Computed values

At the PBEsol ΔSCF on r²SCAN+rVV10 geometries level, an N atom (bonded to H and 2 C, and to Ru of the surface) of intact adsorbed HNMe2 on clean Ru(0001) surface (surface coverage 0.99 nm⁻²) (remark: not checked against measurements) shows a core-level N 1s binding-energy shift (relative to N bonded to H and 2 C in gaseous HNMe2, after adding the adsorbate-free surface's work function) of 0.13 eV.
At the r²SCAN+rVV10 level, a polar o-phase (Pca21) Hf0.5Zr0.5O2 (111) film with 8 layers of metal ions and vacuum on both sides (P_s along c, interleaved Hf and Zr atomic layers, H⁺(ads) on the negative surface and OH⁻(ads) on the positive, 1 each per 45 Å² cell) (remark: not checked against measurements; sensitive to the arrangement of H) shows a vacuum level difference between the polar faces (positive minus negative) of 0.79 eV and an ionization potential change ΔI compared with the bare slab (bulk valence band top to vacuum level, both faces averaged) of -0.62 eV.
At the PBEsol on r²SCAN geometries level, S on As's site at the coherent twin boundary on (111) in InAs (indium monoarsenide) (F-43m) (rotational twin, defect charge q = +1) (remark: not checked against measurements) shows a dopant segregation energy at the site closest to the fault plane, taken from the side of the polar fault with the lower dopant energy, negative values meaning segregation is favored of -0.018 eV.
At the RPBE//rev-vdW-DF2 level, ZrCl3 (P63/mcm) (remark: not checked against measurements; has imaginary modes; open d shells are described poorly without a U) shows a harmonic-phonon reaction enthalpy for formation from solid Zr and Cl2 gas (298 K, 1 bar) of -1.682 eV atom⁻¹.
At the r²SCAN on PBEsol geometries level, antisite disorder in Al3V (vanadium trialuminide) (I4/mmm) (D0₂₂-type, Bragg-Williams order parameter 0.75, ordered: 1, random: 0) (remark: run without spin, though such a defect may be magnetic) shows a N(E_F) of 0.42 states/(eV atom) and an energy per atom relative to the perfect crystal of 0.125 eV atom⁻¹.
According to PBE0-D3(BJ)//ωB97X-D3(BJ), the gas-phase dissociative ionization e⁻ + SiMe2(OtBu) → SiMe2⁺ + OtBu + 2 e⁻ (remark: not checked against measurements) has a minimum energy thermochemically required for the reaction at 0 K of 11.39 eV.
At the transition-state theory on RPBE//r²SCAN+rVV10 level, the etch step ClF(g) → Cl (on the site's own Si) + F (on the site's own Si), with the surface's Si-Si (the named bond) and Si-F parted (the first reaction of ClF near the Si-Si back bond of (*Si)3SiF) on Si(111), with one F on each top Si atom (1.15 nm² cell) (remark: r2SCAN+rVV10 missed its lab check on barriers; another bond may react more easily) shows a base-10 logarithm of the forward rate per unoccupied site in s⁻¹, from the gas at 1 Torr, 25 °C of -11.3, a base-10 logarithm of the forward rate per unoccupied site in s⁻¹, from the gas at 1 Torr, 250 °C of -5.1 and a base-10 logarithm of the forward rate per unoccupied site in s⁻¹, from the gas at 1 Torr, 600 °C of -1.6.
At the HSE06 on r²SCAN geometries level, an O atom (bonded to 1 In and 2 Ga; 2.50 Å from the defect) at an O vacancy (charge 0; the missing O was bonded to 1 In and 2 Ga; nearest metals Ga at 1.9 Å, In at 2.2 Å, Ga at 3.0 Å, In at 3.0 Å and Zn at 3.5 Å) in amorphous InGaZnO4 (remark: such values missed their lab check; a learned potential made the glass; includes a lasting rearrangement of the glass) shows a ¹⁷O quadrupolar coupling constant C_Q of 5.13 MHz.
At the r²SCAN on HSE06 geometries level, a vacancy–vacancy defect pair (VSi–VN) in sinoite (disilicon dinitride oxide) (charge 0, spin 1/2, about C1 symmetry, nucleus: O with 2 Si at 1.66 Å, 3.0 Å from the atom with the most spin) shows a ¹⁷O C_Q of -5.39 MHz and a N↑ − N↓ in the atom's Voronoi cell of 0.013 electrons.
According to B2GP-PLYP-D3(BJ)//ωB97X-D3(BJ), the reaction TaBr4(g) + e⁻ → TaBr3(g) + Br⁻(g) (remark: not checked against measurements; a ground state's spin is unsure) has a minimum energy thermochemically required for the reaction at 0 K of 0.75 eV.
According to r²SCAN+rVV10, polar orthorhombic Hf0.5Zr0.5O2 (space group 29) with a cation-site Sn fraction of 12.5% (stress-free cell, one SQS of composition Hf14Zr14Sn4O64, uniform +P to -P reversal, polar ↔ spacer layers) (remark: not checked against measurements) has a ferroelectric switching barrier of 52.1 meV per formula unit, an E_reversed − E_initial (dopants fixed in place) of 0.9 meV per formula unit and a spontaneous polarization P_s (half the switched charge along c) of 49.5 μC/cm2.
According to r²SCAN+rVV10, the reaction B-O + H2O → B-OH + H-O of one molecule with one B-O bond in BPSG (Si28B6P4O75 model, Si:B:P = 14:3:2) (one typical site, d(B–O) = 1.38 Å, ∠B–O–P = 142°, attacked B coordination 3 O, leaving O coordination 1 B + 1 P) (remark: this method missed its lab check on reaction energies; the glass is a bond-switching model) has a reaction free energy (25 °C, 1 bar of each gas) of 0.17 eV, a reaction free energy (400 °C, 1 bar of each gas) of 0.78 eV and a reaction free energy (900 °C, 1 bar of each gas) of 1.55 eV.